Simulation summary

r2SCAN+rVV10 predicts that bis(cyclopentadienyl)dimethylhafnium adsorbed on a full inhibitor layer of pyridine (bound by pyridine → pyridine*; 2.5 per nm²) on clean Ru(0001) (1.57 nm² supercell) has a smallest adsorbate–inhibitor H–H separation of 2.08 Å, a height of the precursor Hf atom above the topmost heavy atom of the undisturbed layer of 3.9 Å and a net Bader charge on the adsorbed molecule of 0.00 e.
r2SCAN+rVV10 gives tetrakis(dimethylamido)hafnium adsorbed on a full inhibitor layer of chlorotrimethylsilane (bound by SiMe3Cl → SiC3H9* + Cl*; 2.0 per nm²) on clean W(110) (1.48 nm² supercell) (remark: the inhibitors move aside, over an unknown barrier) a smallest adsorbate–inhibitor H–H separation of 2.23 Å, a height of the precursor Hf atom above the topmost heavy atom of the undisturbed layer of 2.8 Å and a net Bader charge on the adsorbed molecule of -0.01 e.
r2SCAN+rVV10 gives tetrakis(dimethylamido)hafnium adsorbed on a full inhibitor layer of acetic acid (bound by AcOH → C2H3O2* + ½ H2; 6.7 per nm²) on clean Cu(111) (1.48 nm² supercell) a smallest adsorbate–inhibitor H–H separation of 2.24 Å, a height of the precursor Hf atom above the topmost heavy atom of the undisturbed layer of 3.9 Å and a net Bader charge on the adsorbed molecule of 0.01 e.
r2SCAN+rVV10 predicts that (benzene)(1,3-cyclohexadiene)ruthenium adsorbed on a full inhibitor layer of acetylacetone (enol) (bound by Hacac + NH2* → C5H7O2* + NH3; 3.4 per nm²) on amorphous Si3N4 with 4.3 NH2 and 4.3 NH per nm² (1.16 nm² cell) (remark: one patch of a glass that a learned potential made; the slab has a lower form) has a smallest adsorbate–inhibitor H–H separation of 2.21 Å, a height of the precursor Ru atom above the topmost heavy atom of the undisturbed layer of 2.5 Å and a net Bader charge on the adsorbed molecule of 0.00 e.
r2SCAN+rVV10 predicts that bis(tert-butylimido)bis(dimethylamido)molybdenum adsorbed on a full inhibitor layer of acetylacetone (enol) (bound by Hacac → C5H7O2* + ½ H2; 3.3 per nm²) on clean Mo(110) (1.54 nm² supercell) has a smallest adsorbate–inhibitor H–H separation of 2.24 Å, a height of the precursor Mo atom above the topmost heavy atom of the undisturbed layer of 3.9 Å and a net Bader charge on the adsorbed molecule of 0.00 e.
r2SCAN+rVV10 predicts that tetrakis(tert-butoxo)hafnium adsorbed on a full inhibitor layer of (dimethylamino)trimethylsilane (bound by SiMe3(NMe2) + H* → SiC3H9* + C2H7N; 2.5 per nm²) on amorphous HfO<sub>2</sub> surface with an OH density of 6.7 nm⁻² (1.19 nm² supercell) (remark: crowded by its periodic images; one patch of a glass that a learned potential made) has a smallest adsorbate–inhibitor H–H separation of 2.13 Å, a height of the precursor Hf atom above the topmost heavy atom of the undisturbed layer of 1.6 Å and a net Bader charge on the adsorbed molecule of 0.00 e.
r2SCAN+rVV10 gives bis(ethylcyclopentadienyl)ruthenium adsorbed on a full inhibitor layer of (dimethylamino)trimethylsilane (bound by SiMe3(NMe2) → SiC5H14N* + ½ H2; 2.0 per nm²) on clean Co(0001) (1.47 nm² supercell) a smallest adsorbate–inhibitor H–H separation of 2.22 Å, a height of the precursor Ru atom above the topmost heavy atom of the undisturbed layer of 1.0 Å and a net Bader charge on the adsorbed molecule of 0.00 e.
r2SCAN+rVV10 gives bis(ethylcyclopentadienyl)ruthenium adsorbed on a full inhibitor layer of acetylacetone (enol) (bound by Hacac + OH* → C5H7O2* + H2O; 3.0 per nm²) on hydroxylated m-ZrO<sub>2</sub>(-111) surface (4.5 bridging OH/nm²) (1.33 nm² supercell) a smallest adsorbate–inhibitor H–H separation of 2.16 Å, a height of the precursor Ru atom above the topmost heavy atom of the undisturbed layer of 2.3 Å and a net Bader charge on the adsorbed molecule of 0.00 e.
r2SCAN+rVV10 predicts that tetrakis(ethylmethylamido)hafnium adsorbed on a full inhibitor layer of butylphosphonic acid (bound by BuPO3H2 + OH* → PC4H10O3* + H2O; 3.4 per nm²) on amorphous SiO<sub>2</sub> surface with an OH density of 4.1 nm⁻² (1.45 nm² supercell) (remark: one patch of a glass that a learned potential made; the slab has a lower form) has a smallest adsorbate–inhibitor H–H separation of 2.08 Å, a height of the precursor Hf atom above the topmost heavy atom of the undisturbed layer of 0.8 Å and a net Bader charge on the adsorbed molecule of 0.01 e.
r2SCAN+rVV10 predicts that bis(ethylcyclopentadienyl)ruthenium adsorbed on a full inhibitor layer of butylphosphonic acid (bound by BuPO3H2 → PC4H10O3* + ½ H2; 5.6 per nm²), less one molecule per cell, on clean TiN(100) (1.78 nm² supercell) has a smallest adsorbate–inhibitor H–H separation of 2.24 Å, a height of the precursor Ru atom above the topmost heavy atom of the undisturbed layer of 2.7 Å and a net Bader charge on the adsorbed molecule of 0.01 e.
r2SCAN+rVV10 predicts that tricarbonyl(trimethylenemethane)ruthenium adsorbed on a full inhibitor layer of trimethoxy(propyl)silane (bound by Si(nPr)(OMe)3 + H* → SiC5H13O2* + CH4O; 2.0 per nm²), less one molecule per cell, on amorphous WO<sub>3</sub>, OH coverage 4.1 nm⁻² (native WOx model) (1.46 nm² supercell) (remark: one patch of a glass that a learned potential made) has a smallest adsorbate–inhibitor H–H separation of 2.14 Å, a height of the precursor Ru atom above the topmost heavy atom of the undisturbed layer of -0.4 Å and a net Bader charge on the adsorbed molecule of 0.01 e.
r2SCAN+rVV10 predicts that bis(tert-butylimido)bis(dimethylamido)molybdenum adsorbed on a full inhibitor layer of ethanol (bound by EtOH + OH* → C2H5O* + H2O; 5.4 per nm²) on amorphous Al<sub>2</sub>O<sub>3</sub> surface with an OH density of 7.2 nm⁻² (1.11 nm² supercell) (remark: crowded by its periodic images; one patch of a glass that a learned potential made; the slab has a lower form) has a smallest adsorbate–inhibitor H–H separation of 2.17 Å, a height of the precursor Mo atom above the topmost heavy atom of the undisturbed layer of 2.9 Å and a net Bader charge on the adsorbed molecule of 0.01 e.
r2SCAN+rVV10 predicts that tetrakis(dimethylamido)hafnium adsorbed on a full inhibitor layer of butylphosphonic acid (bound by BuPO3H2 + OH* → PC4H10O3* + H2O; 5.6 per nm²) on OH-covered Cu<sub>2</sub>O(100) (5.6 bridging OH per nm²), a model for native Cu oxide (1.43 nm² supercell) has a smallest adsorbate–inhibitor H–H separation of 2.24 Å, a height of the precursor Hf atom above the topmost heavy atom of the undisturbed layer of 4.1 Å and a net Bader charge on the adsorbed molecule of 0.01 e.